rev-vdW-DF2 predicts that orthorhombic BNI [Cmc21] has an average volume per atom of 20 A^3/atom.